Q: What does r2SCAN give for L12 ZrIr3?
A: The D_calc is 17.92 g/cm3, the E_hull (compound itself excluded from the hull) is -129 meV atom⁻¹, the cohesion energy is 7.57 eV atom⁻¹ and the electronic DOS g(E_F) is 0.63 per eV per atom.

Q: What does r2SCAN give for Ca2NiAlO5 (Ima2)?
A: The E_form is -2.67 eV atom⁻¹.

Task: estimate the r2SCAN+rVV10 result for In2SnTe (I-42d).
Answer: shear modulus 17 GPa and Young's modulus 44 GPa

Task: estimate the r2SCAN result for Mg4Rh3Au (R-3m).
Answer: average volume per atom 15.2 Å³/atom